Calculated properties

We ran BLYP+D3 on ordered In₀.₆Al₀.₂Ga₀.₂Sb₀.₂As₀.₈ [Cm] (remark: doubtful: it includes the strain energy of another functional's geometry) and found that its mixing energy relative to In₃Ga₂SbAs₄ and In₃Al₂SbAs₄ in the Cm structure is -3.053 meV/atom.